Simulation summary

r²SCAN+SOC run on hafnium(IV) oxide (HfO₂) in C2/m finished: Eg (r2SCAN+SOC) = 5.47 eV; vs observed: HfO2 (monoclinic, P21/c): band gap = 5.7 eV